Simulation summary

Al4Co5Mg (#12) / r2SCAN / heat of formation -0.37 eV atom⁻¹
MgRbSb (#129) / r2SCAN / heat of formation -0.74 eV atom⁻¹
ZnMn3Se4 (Pmn21) / r2SCAN / total magnetic moment per atom 0.00 μB per atom
Bi3MgCa2Cs3 (#67) / r²SCAN with spin-orbit coupling / VBM spin splitting (r2SCAN) 0.000 meV / αR (VBM, r2SCAN) 0.00 eV Å / CB-edge spin splitting Δc from r2SCAN 0.000 meV / αR (CBM, r2SCAN) 0.00 eV Å / valley splitting Δv of the valence band edge at the r²SCAN level 0.000 meV
Hg3Te2I2 (#199) / r²SCAN+rVV10 / heat of formation -0.29 eV atom⁻¹
BiCaK (#216) / r2SCAN / heat of formation -0.58 eV atom⁻¹
Li5CuO8 (#38) / PBE / D_calc 2.90 g/cm3 / decomposition energy (negative if stable) 50 meV atom⁻¹ / cohesive energy (E_coh) 3.71 eV atom⁻¹ / total DOS at the Fermi energy 0.20 per eV per atom
MnFeO3 (Cc) / r²SCAN+U / energetic preference for ferromagnetism over the lowest-lying alternative ordering -136 meV per magnetic atom
SnKSb (#186) / HSE06 / theoretical minimum direct energy gap 0.70 eV
UNBr (#59) / r²SCAN+rVV10 / heat of formation -1.73 eV atom⁻¹
CrRb2O4 (#164) / r2SCAN / heat of formation -2.11 eV atom⁻¹; vs experiment: CrRb2O4 (Pnma): formation enthalpy -338 kcal/mol (298 K)
NpLiCsSe2S (#63) / r2SCAN / total magnetic moment per atom 0.50 μB per atom
Rb5Te2Br (#160) / r2SCAN / total magnetic moment per atom 0.00 μB per atom
TiKI3 (#63) / PBE / maximum local moment m_max 1.38 μ_B / magnetic polarization J 0.00 T / energetic preference for ferromagnetism over the lowest-lying alternative ordering -14 meV per magnetic atom
SnTiSb (#70) / r2SCAN / D_calc 7.32 g/cm3 / decomposition energy (negative if stable) 49 meV atom⁻¹ / cohesive energy (E_coh) 3.83 eV atom⁻¹ / total DOS at the Fermi energy 0.52 per eV per atom
Nb8Sb (#148) / PBE / heat of formation -0.07 eV atom⁻¹
Ta3La2Rb3O12 (#166) / r2SCAN / total magnetic moment per atom 0.00 μB per atom
Co4MnY (#65) / r2SCAN / heat of formation -0.11 eV atom⁻¹
Ru3Sc5 (#193) / r2SCAN / heat of formation -0.45 eV atom⁻¹
Ba2SeCl2 (#164) / PBE / total magnetic moment per atom 0.00 μB per atom
Mn2Mg3Li2N4 (#25) / r2SCAN / average volume per atom 11.5 Å3/atom
Fe3VSi2 (#164) / r2SCAN / heat of formation -0.32 eV atom⁻¹
GdNb4C5 (R-3m) / r2SCAN / total magnetic moment per atom 0.70 μB per atom
V3O2 (#11) / r2SCAN / total magnetic moment per atom 0.00 μB per atom